Simulation summary

At the r²SCAN+D3(BJ) level, ordered MgS0.5Se0.5 (P-4m2, No. 115) (+1.6% uniaxial deformation along [001]) shows a computed band gap of 3.49 eV.
At the PBE0@PBE level, Ga2Al4AsPSb4 (P3m1, No. 156) shows a computed band gap of 1.31 eV.